First-principles data

According to r2SCAN+rVV10, Ag1 F1 O3 S1 in C2/m has a field gradient Vzz (Ag) of -5.54 ×10²¹ V/m², a field gradient's asymmetry (Ag) of 0.74, a field gradient Vzz (S) of 9.28 ×10²¹ V/m², a field gradient's asymmetry (S) of 0.03, a quadrupole coupling size (S) of 15.6 MHz and a highest NQR line (S) of 7.79 MHz.
According to DFT (r2SCAN), Ca1 Ge1 Pd1 in P6̄2m has a field gradient Vzz (Ca) of -1.22 ×10²¹ V/m², a field gradient's asymmetry (Ca) of 0.64, a quadrupole coupling size (Ca) of 1.21 MHz, a highest NQR line (Ca) of 0.248 MHz, a field gradient Vzz (Ge) of 6.64 ×10²¹ V/m² and a field gradient's asymmetry (Ge) of 0.48.